Relaxed structures from a DFT study of an Al vacancy near the interface of pseudomorphic Al0.25Ga0.75N on GaN(0001)

They can include metastable forms and reference structures, such as a clean host or a free molecule. Learned potentials proposed many of the starting structures, and made any amorphous part.

A periodic cell (Al19Ga140N160, charge -3), relaxed in r2SCAN:
319
Lattice="12.7344 0 0 0 11.0283 0 0 0 25.7721" pbc="T T T"
N 3.183 1.838 0.573
N 6.377 1.845 0.729
N 9.55 1.838 0.678
N 12.722 1.845 0.729
N 1.578 4.6 0.728
N 4.787 4.6 0.728
N 7.96 4.595 0.722
N 11.139 4.596 0.722
N 3.182 7.35 0.718
N 6.37 7.352 0.676
N 9.55 7.356 0.72
N 12.729 7.352 0.676
N 1.591 10.095 0.727
N 4.774 10.095 0.727
N 7.961 10.108 0.719
N 11.138 10.109 0.719
Ga 1.62 0.935 1.273
Ga 4.745 0.935 1.273
Ga 7.961 0.922 1.334
Ga 11.138 0.922 1.334
Ga 3.182 3.642 1.273
Ga 6.367 3.676 1.344
Ga 9.55 3.669 1.333
Ga 12.732 3.676 1.344
Ga 1.586 6.435 1.331
Ga 4.779 6.435 1.331
Ga 7.953 6.435 1.332
Ga 11.146 6.436 1.332
Ga 3.182 9.186 1.341
Ga 6.366 9.185 1.332
Ga 9.55 9.192 1.343
Ga 12.733 9.186 1.332
N 1.595 0.921 3.268
N 4.769 0.921 3.268
N 7.961 0.918 3.299
N 11.137 0.918 3.299
N 3.182 3.67 3.268
N 6.369 3.677 3.305
N 9.549 3.674 3.298
N 12.73 3.677 3.305
N 1.588 6.436 3.297
N 4.776 6.436 3.297
N 7.957 6.434 3.297
N 11.142 6.434 3.297
N 3.182 9.188 3.304
N 6.369 9.187 3.298
N 9.549 9.189 3.304
N 12.73 9.187 3.298
Ga 0.006 1.833 3.911
Ga 3.182 1.838 3.906
Ga 6.359 1.833 3.911
Ga 9.55 1.837 3.93
Ga 1.598 4.591 3.91
Ga 4.767 4.591 3.91
Ga 7.958 4.595 3.927
Ga 11.141 4.595 3.927
Ga 0 7.352 3.929
Ga 3.182 7.352 3.925
Ga 6.365 7.352 3.929
Ga 9.55 7.351 3.926
Ga 1.591 10.117 3.91
Ga 4.774 10.117 3.91
Ga 7.957 10.109 3.926
Ga 11.142 10.109 3.926
N 0 1.836 5.877
N 3.182 1.837 5.873
N 6.365 1.836 5.877
N 9.55 1.838 5.888
N 1.592 4.594 5.876
N 4.772 4.594 5.876
N 7.959 4.596 5.886
N 11.141 4.596 5.886
N 3.182 7.352 5.884
N 6.367 7.352 5.887
N 9.55 7.352 5.886
N 12.733 7.352 5.887
N 1.59 10.111 5.876
N 4.775 10.11 5.876
N 7.958 10.108 5.886
N 11.141 10.108 5.886
Ga 1.592 0.919 6.512
Ga 4.773 0.919 6.512
Ga 7.955 0.919 6.518
Ga 11.144 0.919 6.518
Ga 0.001 3.674 6.514
Ga 3.182 3.674 6.512
Ga 6.363 3.674 6.514
Ga 9.55 3.676 6.521
Ga 1.591 6.43 6.516
Ga 4.773 6.43 6.516
Ga 7.958 6.433 6.522
Ga 11.141 6.433 6.522
Ga 0.001 9.191 6.517
Ga 3.182 9.192 6.513
Ga 6.364 9.191 6.517
Ga 9.55 9.19 6.523
N 1.591 0.919 8.466
N 4.774 0.919 8.466
N 7.957 0.918 8.471
N 11.142 0.918 8.471
N -0.001 3.676 8.471
N 3.182 3.675 8.466
N 6.366 3.676 8.471
N 9.549 3.676 8.473
N 1.59 6.432 8.469
N 4.774 6.432 8.469
N 7.958 6.433 8.474
N 11.14 6.433 8.474
N -0.001 9.19 8.471
N 3.182 9.19 8.47
N 6.365 9.19 8.471
N 9.549 9.19 8.477
Ga 0 1.836 9.115
Ga 3.182 1.838 9.111
Ga 6.364 1.836 9.115
Ga 9.55 1.837 9.115
Ga 1.593 4.595 9.114
Ga 4.772 4.595 9.114
Ga 7.958 4.595 9.117
Ga 11.141 4.595 9.117
Ga 0 7.352 9.114
Ga 3.182 7.351 9.113
Ga 6.365 7.352 9.114
Ga 9.55 7.351 9.121
Ga 1.59 10.111 9.115
Ga 4.774 10.111 9.115
Ga 7.956 10.11 9.118
Ga 11.143 10.11 9.118
N -0.001 1.834 11.061
N 3.183 1.837 11.053
N 6.366 1.834 11.061
N 9.55 1.838 11.059
N 1.594 4.596 11.061
N 4.771 4.596 11.061
N 7.961 4.597 11.064
N 11.138 4.597 11.064
N 3.183 7.348 11.06
N -0.001 7.352 11.059
N 6.366 7.352 11.059
N 9.55 7.35 11.069
N 1.588 10.11 11.061
N 4.777 10.11 11.061
N 7.956 10.11 11.065
N 11.143 10.11 11.065
Ga 1.594 0.92 11.72
Ga 4.771 0.92 11.72
Ga 7.958 0.92 11.72
Ga 11.141 0.92 11.72
Ga 0 3.675 11.704
Ga 3.182 3.672 11.719
Ga 6.365 3.675 11.704
Ga 9.55 3.674 11.719
Ga 1.59 6.433 11.718
Ga 4.774 6.433 11.718
Ga 7.955 6.434 11.72
Ga 11.144 6.434 11.72
Ga 0 9.189 11.72
Ga 3.182 9.188 11.705
Ga 6.365 9.189 11.72
Ga 9.55 9.192 11.711
N 6.367 3.677 13.633
N 12.731 3.677 13.633
N 3.182 9.186 13.634
N 9.549 9.192 13.648
N 1.623 0.937 13.661
N 4.742 0.936 13.661
N 7.99 0.936 13.664
N 11.11 0.936 13.664
N 3.182 3.638 13.66
N 9.549 3.64 13.666
N 1.559 6.452 13.662
N 4.805 6.452 13.662
N 7.927 6.451 13.668
N 11.172 6.451 13.668
N 6.367 9.154 13.664
N 12.731 9.154 13.664
Ga 0.003 1.839 14.307
Al 3.183 1.837 14.305
Ga 6.362 1.839 14.307
Al 9.55 1.836 14.29
Ga 1.591 4.591 14.307
Ga 4.773 4.592 14.307
Ga 7.954 4.592 14.303
Ga 11.145 4.592 14.303
Al 0.002 7.353 14.29
Ga 3.182 7.352 14.307
Al 6.363 7.353 14.29
Ga 9.55 7.354 14.305
Ga 1.595 10.11 14.307
Ga 4.77 10.109 14.307
Ga 7.955 10.111 14.308
Ga 11.144 10.111 14.308
N 3.183 1.837 16.171
N 9.55 1.839 16.168
N 6.371 1.883 16.23
N 12.728 1.883 16.23
N 1.547 4.576 16.23
N 4.817 4.576 16.23
N 7.931 4.58 16.245
N 11.168 4.581 16.245
N 3.183 7.375 16.247
N 6.368 7.352 16.169
N 9.55 7.393 16.249
N 12.731 7.352 16.169
N 1.627 10.078 16.231
N 4.737 10.078 16.231
N 7.987 10.095 16.249
N 11.112 10.095 16.249
Ga 1.614 0.928 16.93
Ga 4.751 0.928 16.93
Ga 7.952 0.933 16.877
Ga 11.148 0.933 16.877
Ga 3.182 3.65 16.93
Al 0.004 3.673 16.858
Al 6.36 3.673 16.858
Ga 9.55 3.665 16.864
Ga 1.584 6.421 16.877
Ga 4.78 6.421 16.878
Ga 7.947 6.439 16.865
Ga 11.152 6.439 16.865
Ga 0.012 9.189 16.878
Al 3.182 9.187 16.86
Ga 6.353 9.189 16.878
Al 9.549 9.199 16.862
N 6.377 3.682 18.741
N 12.722 3.682 18.741
N 3.182 9.175 18.741
N 9.549 9.191 18.747
N 1.442 0.828 18.77
N 4.922 0.827 18.77
N 8.024 0.948 18.817
N 11.075 0.948 18.817
N 9.549 3.642 18.816
N 3.182 3.851 18.77
N 7.937 6.442 18.816
N 11.162 6.443 18.816
N 1.529 6.483 18.818
N 4.836 6.483 18.818
N 6.397 9.12 18.817
N 12.701 9.121 18.817
Ga 0.029 1.832 19.405
Ga 6.335 1.832 19.405
Al 9.55 1.841 19.419
Ga 1.608 4.579 19.405
Ga 4.756 4.579 19.405
Ga 7.945 4.582 19.417
Ga 11.154 4.582 19.417
Ga 3.182 7.351 19.404
Al 6.38 7.351 19.419
Ga 9.55 7.363 19.415
Al 12.719 7.351 19.419
Ga 1.598 10.127 19.403
Ga 4.767 10.127 19.403
Ga 7.954 10.122 19.405
Ga 11.145 10.122 19.405
N 9.55 1.843 21.314
N 6.379 7.349 21.314
N 12.721 7.349 21.314
N 6.384 1.882 21.379
N 12.716 1.882 21.379
N 1.542 4.59 21.379
N 4.823 4.59 21.379
N 7.928 4.575 21.384
N 11.171 4.575 21.384
N 3.183 7.386 21.379
N 9.55 7.391 21.381
N 1.617 10.068 21.378
N 4.748 10.067 21.378
N 7.993 10.094 21.378
N 11.106 10.094 21.378
Ga 1.578 0.908 21.947
Ga 4.787 0.908 21.947
N 3.183 1.837 21.918
Ga 3.182 3.692 21.947
Ga 7.962 0.929 21.969
Ga 11.137 0.929 21.969
Al 0.006 3.672 21.974
Al 6.358 3.672 21.974
Ga 9.549 3.668 21.975
Ga 1.581 6.436 21.967
Ga 4.783 6.436 21.967
Ga 7.953 6.433 21.974
Ga 11.146 6.433 21.974
Ga -0.001 9.183 21.968
Al 3.182 9.192 21.968
Ga 6.366 9.183 21.968
Al 9.55 9.196 21.97
N 8.007 0.938 23.94
N 11.092 0.938 23.94
N 9.549 3.635 23.944
N 6.368 3.677 23.881
N 12.731 3.677 23.88
N 7.928 6.448 23.943
N 11.171 6.448 23.943
N 1.546 6.47 23.939
N 4.819 6.47 23.939
N 6.382 9.138 23.939
N 12.717 9.138 23.939
N 3.182 9.19 23.877
N 9.549 9.187 23.873
N 1.542 0.89 23.964
N 4.823 0.889 23.964
N 3.182 3.733 23.964
Al 3.183 1.837 24.22
Ga 6.376 1.835 24.534
Al 9.55 1.836 24.54
Ga 12.723 1.835 24.534
Ga 1.586 4.609 24.533
Ga 4.778 4.609 24.533
Ga 7.952 4.588 24.529
Ga 11.147 4.589 24.529
Ga 3.182 7.358 24.52
Al 6.372 7.353 24.538
Ga 9.55 7.356 24.527
Al 12.727 7.353 24.538
Ga 1.582 10.098 24.532
Ga 4.783 10.097 24.532
Ga 7.961 10.11 24.523
Ga 11.138 10.11 24.523

A periodic cell (Al19Ga140N160, charge +3), relaxed in r2SCAN:
319
Lattice="12.7344 0 0 0 11.0283 0 0 0 25.7721" pbc="T T T"
N 3.174 1.828 0.635
N 6.354 1.828 0.709
N 9.539 1.828 0.672
N 12.727 1.828 0.71
N 1.589 4.578 0.695
N 4.759 4.577 0.692
N 7.945 4.583 0.713
N 11.134 4.584 0.718
N 3.175 7.342 0.717
N 6.355 7.34 0.666
N 9.541 7.343 0.714
N 12.726 7.339 0.675
N 1.585 10.1 0.711
N 4.765 10.1 0.713
N 7.949 10.098 0.713
N 11.131 10.097 0.72
Ga 1.59 0.913 1.349
Ga 4.757 0.914 1.35
Ga 3.174 3.654 1.349
Ga 4.772 6.421 1.35
Ga 7.955 0.909 1.356
Ga 11.127 0.911 1.355
Ga 6.355 3.668 1.361
Ga 9.54 3.66 1.357
Ga 12.727 3.666 1.36
Ga 1.578 6.421 1.353
Ga 7.945 6.427 1.354
Ga 11.137 6.427 1.358
Ga 3.173 9.18 1.367
Ga 6.36 9.171 1.355
Ga 9.54 9.179 1.367
Ga 12.724 9.173 1.356
N 1.591 0.915 3.292
N 4.766 0.914 3.291
N 7.954 0.914 3.297
N 11.137 0.914 3.298
N 3.178 3.665 3.291
N 6.359 3.67 3.299
N 9.545 3.668 3.299
N 12.731 3.67 3.3
N 1.585 6.424 3.295
N 4.771 6.423 3.293
N 7.951 6.428 3.298
N 11.139 6.428 3.3
N 3.178 9.183 3.304
N 6.361 9.181 3.297
N 9.545 9.184 3.306
N 12.731 9.181 3.299
Ga 3.179 1.832 3.947
Ga 6.361 1.831 3.941
Ga 9.546 1.832 3.945
Ga 12.731 1.832 3.941
Ga 1.589 4.588 3.943
Ga 4.768 4.588 3.942
Ga 7.954 4.589 3.942
Ga 11.138 4.589 3.942
Ga 3.179 7.342 3.941
Ga 6.361 7.344 3.945
Ga 9.546 7.345 3.944
Ga 12.731 7.345 3.946
Ga 1.586 10.104 3.942
Ga 4.771 10.104 3.941
Ga 7.953 10.103 3.943
Ga 11.139 10.104 3.942
N 0.001 1.836 5.892
N 3.183 1.837 5.895
N 6.365 1.836 5.891
N 9.551 1.835 5.893
N 1.593 4.592 5.893
N 4.773 4.592 5.892
N 7.958 4.592 5.891
N 11.144 4.592 5.892
N 0.001 7.349 5.895
N 3.183 7.348 5.891
N 6.365 7.349 5.893
N 9.551 7.349 5.892
N 1.591 10.109 5.892
N 4.775 10.108 5.89
N 7.958 10.107 5.891
N 11.143 10.107 5.891
Ga 1.592 0.917 6.53
Ga 4.775 0.917 6.529
Ga 7.959 0.917 6.526
Ga 11.143 0.916 6.527
Ga 0.001 3.674 6.53
Ga 3.183 3.674 6.532
Ga 6.366 3.674 6.528
Ga 9.551 3.674 6.527
Ga 1.592 6.43 6.531
Ga 4.774 6.43 6.529
Ga 7.959 6.431 6.526
Ga 11.143 6.431 6.528
Ga 0 9.189 6.528
Ga 3.183 9.188 6.526
Ga 6.367 9.189 6.526
Ga 9.552 9.188 6.528
N 1.597 0.921 8.487
N 4.778 0.921 8.486
N 7.964 0.921 8.481
N 11.148 0.92 8.483
N 0.006 3.678 8.491
N 3.187 3.678 8.491
N 6.37 3.679 8.487
N 9.556 3.678 8.482
N 1.595 6.434 8.489
N 4.778 6.434 8.487
N 7.964 6.436 8.481
N 11.147 6.435 8.484
N 0.004 9.193 8.484
N 3.187 9.192 8.484
N 6.371 9.193 8.48
N 9.557 9.193 8.485
Ga 0.004 1.838 9.113
Ga 3.188 1.84 9.115
Ga 6.374 1.838 9.108
Ga 9.557 1.84 9.109
Ga 1.597 4.598 9.119
Ga 4.779 4.598 9.116
Ga 7.967 4.599 9.108
Ga 11.146 4.599 9.113
Ga 0.003 7.357 9.112
Ga 3.187 7.356 9.112
Ga 6.374 7.355 9.107
Ga 9.556 7.354 9.112
Ga 1.595 10.111 9.112
Ga 4.781 10.11 9.111
Ga 7.963 10.112 9.11
Ga 11.149 10.112 9.115
N 0.008 1.841 11.078
N 3.192 1.845 11.084
N 6.38 1.839 11.07
N 9.564 1.843 11.069
N 1.603 4.602 11.095
N 4.78 4.603 11.089
N 7.973 4.603 11.07
N 11.15 4.604 11.077
N 0.007 7.363 11.075
N 3.19 7.361 11.078
N 6.378 7.359 11.066
N 9.561 7.356 11.074
N 1.597 10.117 11.076
N 4.785 10.112 11.073
N 7.967 10.116 11.07
N 11.155 10.117 11.079
Ga 1.597 0.922 11.697
Ga 4.792 0.919 11.691
Ga 7.974 0.923 11.696
Ga 11.15 0.925 11.705
Ga 0 3.677 11.687
Ga 3.193 3.679 11.702
Ga 6.386 3.678 11.675
Ga 9.56 3.679 11.697
Ga 7.968 6.441 11.696
Ga 11.152 6.443 11.701
Ga 1.596 6.45 11.694
Ga 4.787 6.452 11.688
Ga 0.01 9.199 11.708
Ga 3.189 9.202 11.694
Ga 6.379 9.196 11.696
Ga 9.56 9.197 11.689
N 6.391 3.682 13.636
N 9.565 9.2 13.646
N 1.632 0.943 13.674
N 4.769 0.936 13.659
N 8.009 0.945 13.663
N 11.133 0.948 13.681
N 3.197 3.65 13.728
N 9.565 3.648 13.669
N 0.002 3.677 13.657
N 1.569 6.473 13.676
N 4.818 6.477 13.668
N 7.941 6.46 13.667
N 11.187 6.463 13.675
N 0.018 9.174 13.686
N 3.187 9.207 13.656
N 6.383 9.165 13.664
Al 3.207 1.803 14.223
Ga 1.567 4.627 14.22
Ga 4.83 4.629 14.209
Ga 0.017 1.838 14.286
Ga 6.39 1.839 14.263
Al 9.565 1.846 14.258
Ga 7.981 4.607 14.263
Ga 11.144 4.61 14.268
Al 0.004 7.375 14.266
Ga 3.194 7.375 14.268
Al 6.39 7.371 14.255
Ga 9.561 7.365 14.269
Ga 1.603 10.128 14.295
Ga 4.795 10.111 14.273
Ga 7.973 10.12 14.27
Ga 11.151 10.119 14.275
N 3.221 1.828 16.158
N 9.575 1.847 16.162
N 6.393 1.888 16.217
N 4.836 4.603 16.24
N 7.944 4.588 16.233
N 11.189 4.593 16.24
N 0.015 7.379 16.175
N 3.191 7.407 16.247
N 6.383 7.36 16.16
N 9.561 7.399 16.238
N 4.756 10.092 16.227
N 8.003 10.101 16.236
N 11.125 10.103 16.245
N 0.039 1.88 16.281
N 1.566 4.597 16.259
N 1.642 10.149 16.297
Ga 3.208 3.681 16.392
Ga 7.981 0.929 16.829
Ga 11.148 0.927 16.826
Al 6.399 3.669 16.803
Ga 9.563 3.675 16.812
Al 12.73 3.683 16.821
Ga 7.969 6.445 16.824
Ga 1.596 6.473 16.816
Ga 4.796 6.473 16.805
Ga 11.153 6.456 16.825
Ga 0.013 9.218 16.84
Al 3.203 9.217 16.84
Ga 6.381 9.2 16.829
Al 9.559 9.201 16.829
Ga 4.824 0.915 16.879
Ga 1.656 0.981 16.876
N 6.394 3.66 18.708
N 12.705 3.681 18.727
N 3.191 9.197 18.744
N 9.562 9.196 18.728
N 4.866 0.871 18.754
N 8.027 0.942 18.791
N 11.122 0.94 18.797
N 9.56 3.632 18.784
N 7.934 6.442 18.795
N 1.561 6.481 18.793
N 4.807 6.467 18.783
N 11.183 6.472 18.796
N 6.389 9.137 18.791
N 0.026 9.206 18.811
N 1.711 1.053 18.985
Ga 6.355 1.798 19.371
Al 9.548 1.835 19.398
Ga 8.004 4.592 19.4
Ga 11.084 4.629 19.409
Ga 3.193 7.38 19.422
Al 6.406 7.382 19.394
Ga 9.547 7.375 19.402
Al 12.707 7.412 19.404
Ga 4.795 10.138 19.37
Ga 7.969 10.115 19.386
Ga 11.13 10.112 19.414
Ga 12.633 1.887 19.462
Ga 5.1 4.749 19.479
Ga 1.273 4.768 19.503
Ga 1.636 10.082 19.467
N 2.574 1.975 19.621
N 2.74 1.904 20.887
N 9.532 1.838 21.287
N 6.359 1.867 21.347
N 4.79 4.547 21.327
N 6.353 7.32 21.281
N 12.716 7.341 21.286
N 12.659 1.875 21.384
N 1.515 4.592 21.358
N 7.906 4.559 21.352
N 11.153 4.574 21.357
N 3.175 7.379 21.366
N 9.535 7.379 21.358
N 1.6 10.037 21.395
N 4.728 10.059 21.35
N 7.978 10.079 21.354
N 11.091 10.081 21.367
Ga 3.145 3.696 21.895
Ga 1.448 0.827 21.985
Ga 4.996 0.762 22.031
Ga 7.988 0.901 21.977
Ga 11.075 0.898 22.002
Al 6.375 3.646 21.99
Ga 9.532 3.659 21.988
Al 12.677 3.665 22.012
Ga 7.95 6.419 21.98
Ga 11.126 6.433 21.986
Ga 1.565 6.476 22.008
Ga 4.767 6.452 21.998
Ga 6.385 9.138 21.975
Al 3.175 9.173 22.001
Al 9.534 9.175 21.978
Ga 12.689 9.152 22.001
N 3.166 3.596 23.828
N 1.612 0.925 23.892
N 4.725 0.923 23.896
N 7.978 0.927 23.921
N 11.089 0.924 23.937
N 9.536 3.625 23.928
N 6.353 3.663 23.857
N 12.715 3.666 23.872
N 1.545 6.439 23.932
N 4.795 6.43 23.923
N 7.912 6.439 23.922
N 11.165 6.443 23.927
N 6.353 9.132 23.919
N 12.717 9.134 23.936
N 3.172 9.17 23.873
N 9.536 9.178 23.862
Al 3.163 1.82 24.523
Ga 1.573 4.574 24.533
Ga 4.763 4.568 24.529
Ga 9.537 7.348 24.549
Ga 7.953 10.091 24.549
Ga 6.371 1.842 24.557
Al 9.535 1.829 24.562
Ga 12.71 1.832 24.552
Ga 7.946 4.587 24.551
Ga 11.125 4.589 24.558
Ga 3.171 7.339 24.561
Al 6.36 7.333 24.555
Al 12.715 7.338 24.566
Ga 1.581 10.083 24.551
Ga 4.757 10.067 24.56
Ga 11.118 10.09 24.558

A periodic cell (Al19Ga140N160, charge +3), relaxed in r2SCAN:
319
Lattice="12.7344 0 0 0 11.0283 0 0 0 25.7721" pbc="T T T"
N 3.196 1.835 0.633
N 0.023 1.833 0.691
N 6.378 1.835 0.709
N 9.568 1.835 0.671
N 1.604 4.59 0.709
N 4.786 4.59 0.714
N 7.971 4.59 0.718
N 11.159 4.59 0.713
N 0.014 7.35 0.67
N 6.378 7.347 0.674
N 3.194 7.35 0.715
N 9.564 7.351 0.717
N 1.607 10.115 0.692
N 4.786 10.108 0.708
N 7.974 10.104 0.72
N 11.154 10.106 0.715
Ga 1.614 0.922 1.347
Ga 4.78 0.921 1.348
Ga 3.195 3.662 1.349
Ga 0.014 9.184 1.349
Ga 7.979 0.918 1.355
Ga 11.154 0.92 1.35
Ga 0.011 3.669 1.36
Ga 6.382 3.672 1.366
Ga 9.564 3.667 1.357
Ga 1.597 6.435 1.357
Ga 4.792 6.435 1.359
Ga 7.966 6.433 1.357
Ga 11.159 6.434 1.356
Ga 3.194 9.191 1.359
Ga 6.38 9.18 1.355
Ga 9.563 9.186 1.37
N 1.603 0.92 3.289
N 4.778 0.92 3.291
N 7.967 0.92 3.298
N 11.151 0.92 3.294
N 0.008 3.672 3.299
N 3.189 3.67 3.291
N 6.373 3.675 3.304
N 9.558 3.673 3.299
N 1.596 6.431 3.298
N 4.782 6.432 3.299
N 7.964 6.433 3.3
N 11.152 6.433 3.299
N 0.01 9.189 3.293
N 3.188 9.19 3.298
N 6.372 9.188 3.298
N 9.559 9.19 3.308
Ga 0.008 1.835 3.942
Ga 3.19 1.836 3.946
Ga 6.373 1.836 3.941
Ga 9.559 1.837 3.945
Ga 1.599 4.592 3.941
Ga 4.78 4.593 3.942
Ga 7.966 4.595 3.943
Ga 11.149 4.594 3.942
Ga 0.006 7.353 3.945
Ga 3.189 7.352 3.942
Ga 6.373 7.351 3.946
Ga 9.557 7.35 3.944
Ga 1.598 10.11 3.941
Ga 4.781 10.11 3.94
Ga 7.964 10.109 3.942
Ga 11.152 10.11 3.942
N 0.002 1.838 5.892
N 3.184 1.838 5.894
N 6.367 1.838 5.891
N 9.552 1.838 5.893
N 1.593 4.595 5.891
N 4.774 4.595 5.891
N 7.96 4.596 5.891
N 11.144 4.595 5.892
N 0.001 7.355 5.893
N 3.184 7.354 5.891
N 6.368 7.353 5.894
N 9.551 7.353 5.893
N 1.593 10.112 5.891
N 4.775 10.111 5.891
N 7.959 10.11 5.891
N 11.145 10.111 5.893
Ga 1.592 0.92 6.532
Ga 4.776 0.92 6.53
Ga 7.958 0.919 6.527
Ga 11.143 0.92 6.53
Ga 0 3.676 6.529
Ga 3.184 3.677 6.53
Ga 6.367 3.676 6.527
Ga 9.55 3.677 6.527
Ga 1.593 6.434 6.526
Ga 4.775 6.434 6.527
Ga 7.959 6.434 6.529
Ga 11.142 6.434 6.527
Ga 0.001 9.193 6.529
Ga 3.184 9.192 6.529
Ga 6.367 9.192 6.528
Ga 9.55 9.191 6.527
N 1.586 0.921 8.49
N 4.769 0.922 8.487
N 7.952 0.921 8.482
N 11.137 0.923 8.488
N 3.179 3.677 8.486
N 6.362 3.678 8.484
N 9.544 3.679 8.482
N 12.728 3.677 8.488
N 1.587 6.436 8.481
N 4.77 6.436 8.482
N 7.953 6.435 8.483
N 11.136 6.436 8.481
N 3.177 9.194 8.489
N 6.362 9.194 8.483
N 9.544 9.193 8.486
N 12.731 9.195 8.487
Ga 3.178 1.841 9.115
Ga 6.362 1.84 9.112
Ga 9.541 1.841 9.11
Ga 12.728 1.839 9.116
Ga 1.587 4.6 9.108
Ga 4.772 4.599 9.111
Ga 7.953 4.598 9.113
Ga 11.133 4.599 9.109
Ga 3.179 7.353 9.111
Ga 6.362 7.356 9.111
Ga 9.544 7.353 9.111
Ga 12.728 7.353 9.107
Ga 1.586 10.113 9.118
Ga 4.772 10.112 9.113
Ga 7.951 10.114 9.114
Ga 11.136 10.112 9.11
N 3.171 1.842 11.084
N 6.355 1.84 11.075
N 9.533 1.842 11.072
N 12.723 1.838 11.09
N 1.583 4.604 11.071
N 4.767 4.601 11.073
N 7.948 4.599 11.076
N 11.125 4.601 11.072
N 3.175 7.354 11.074
N 6.358 7.359 11.071
N 9.538 7.354 11.074
N 12.723 7.355 11.067
N 1.581 10.116 11.093
N 4.769 10.115 11.077
N 7.943 10.117 11.079
N 11.131 10.114 11.075
Ga 1.583 0.926 11.702
Ga 4.769 0.922 11.697
Ga 7.942 0.925 11.706
Ga 11.117 0.922 11.69
Ga 3.175 3.689 11.691
Ga 6.356 3.677 11.695
Ga 9.535 3.68 11.7
Ga 12.72 3.691 11.676
Ga 1.58 6.441 11.695
Ga 4.77 6.438 11.699
Ga 7.945 6.437 11.7
Ga 11.129 6.439 11.696
Ga 3.183 9.19 11.686
Ga 6.356 9.192 11.705
Ga 9.534 9.192 11.687
Ga 12.716 9.188 11.689
N 12.713 3.695 13.638
N 9.53 9.196 13.646
N 1.605 0.945 13.729
N 4.732 0.94 13.674
N 7.96 0.944 13.684
N 11.077 0.939 13.67
N 9.531 3.645 13.672
N 3.171 3.661 13.66
N 6.351 3.671 13.655
N 1.547 6.461 13.665
N 4.796 6.458 13.667
N 7.911 6.454 13.671
N 11.155 6.458 13.667
N 3.182 9.191 13.656
N 6.348 9.165 13.682
N 12.711 9.155 13.669
Al 3.201 1.875 14.224
Ga 12.673 1.869 14.21
Ga 1.577 10.072 14.218
Ga 6.342 1.842 14.294
Al 9.515 1.848 14.262
Ga 1.578 4.609 14.264
Ga 4.768 4.607 14.274
Ga 7.938 4.6 14.274
Ga 11.114 4.608 14.264
Ga 3.176 7.344 14.271
Al 12.716 7.348 14.254
Al 6.353 7.358 14.262
Ga 9.53 7.357 14.267
Ga 4.767 10.123 14.286
Ga 7.942 10.115 14.275
Ga 11.116 10.109 14.262
N 9.514 1.842 16.172
N 3.171 1.875 16.16
N 12.691 1.887 16.243
N 1.532 4.589 16.219
N 4.798 4.585 16.227
N 7.904 4.576 16.244
N 11.148 4.582 16.235
N 3.171 7.39 16.241
N 6.354 7.364 16.164
N 9.532 7.395 16.235
N 12.717 7.36 16.16
N 7.974 10.1 16.245
N 11.094 10.097 16.239
N 6.304 1.862 16.294
N 1.607 10.087 16.255
N 4.724 10.119 16.28
Ga 1.572 0.938 16.392
Ga 7.924 0.922 16.839
Ga 11.089 0.918 16.806
Al 6.34 3.683 16.839
Ga 9.525 3.679 16.829
Al 12.717 3.707 16.805
Ga 1.57 6.439 16.828
Ga 4.777 6.434 16.83
Ga 7.937 6.438 16.825
Ga 11.123 6.444 16.812
Al 3.184 9.18 16.82
Ga 6.36 9.188 16.827
Al 9.528 9.191 16.827
Ga 12.7 9.179 16.809
Ga 4.69 0.942 16.875
Ga 3.163 3.719 16.881
N 6.354 3.672 18.741
N 12.718 3.711 18.71
N 3.202 9.161 18.725
N 9.546 9.202 18.729
N 7.933 0.938 18.81
N 11.071 0.934 18.783
N 9.537 3.637 18.799
N 3.174 3.79 18.755
N 1.527 6.482 18.796
N 4.838 6.471 18.794
N 7.929 6.452 18.791
N 11.15 6.466 18.782
N 6.378 9.158 18.797
N 12.71 9.16 18.786
N 4.601 0.949 18.985
Al 9.481 1.847 19.4
Ga 1.619 4.591 19.374
Ga 4.75 4.583 19.371
Ga 7.94 4.602 19.406
Ga 11.097 4.64 19.4
Ga 3.2 7.271 19.393
Al 6.385 7.344 19.399
Al 12.699 7.32 19.396
Ga 9.532 7.368 19.404
Ga 7.965 10.11 19.416
Ga 11.112 10.103 19.419
Ga 6.366 1.893 19.466
Ga 12.413 2.046 19.48
Ga 1.61 9.748 19.497
Ga 4.793 9.985 19.46
N 3.373 1.226 19.619
N 3.349 1.412 20.884
N 9.583 1.835 21.283
N 0.031 1.874 21.323
N 1.562 4.577 21.349
N 6.399 7.337 21.288
N 12.729 7.349 21.283
N 6.429 1.88 21.395
N 4.84 4.572 21.352
N 7.943 4.57 21.362
N 11.191 4.567 21.351
N 3.195 7.371 21.354
N 9.563 7.385 21.359
N 1.633 10.042 21.355
N 4.787 10.022 21.383
N 8.014 10.086 21.368
N 11.121 10.087 21.362
Ga 1.591 0.875 21.89
Ga 4.932 0.839 21.983
Ga 8.02 0.909 22
Ga 11.128 0.898 21.997
Al 0.014 3.697 21.99
Al 6.399 3.68 21.999
Ga 9.562 3.666 21.982
Ga 3.205 3.95 22.033
Ga 7.978 6.422 21.985
Ga 11.146 6.429 21.986
Ga 1.574 6.468 21.98
Ga 4.823 6.461 21.981
Ga 6.428 9.142 22.003
Al 3.223 9.151 22.008
Al 9.56 9.176 21.985
Ga 12.703 9.155 22.006
N 1.668 0.944 23.824
N 4.759 0.933 23.89
N 8.019 0.932 23.935
N 11.134 0.936 23.922
N 3.2 3.631 23.896
N 9.568 3.63 23.924
N 0.014 3.669 23.856
N 6.387 3.674 23.873
N 1.569 6.447 23.92
N 4.825 6.449 23.924
N 7.941 6.448 23.929
N 11.193 6.448 23.925
N 0.016 9.148 23.929
N 6.39 9.142 23.937
N 3.2 9.179 23.869
N 9.57 9.186 23.866
Ga 0.027 1.839 24.528
Al 3.208 1.828 24.521
Ga 6.396 1.843 24.549
Ga 1.616 10.104 24.531
Al 9.572 1.839 24.561
Ga 1.581 4.594 24.557
Ga 4.821 4.596 24.561
Ga 7.979 4.592 24.554
Ga 11.154 4.59 24.55
Al 0.01 7.346 24.56
Ga 3.198 7.344 24.556
Al 6.388 7.344 24.563
Ga 9.565 7.353 24.552
Ga 4.792 10.092 24.55
Ga 7.986 10.1 24.559
Ga 11.149 10.101 24.557
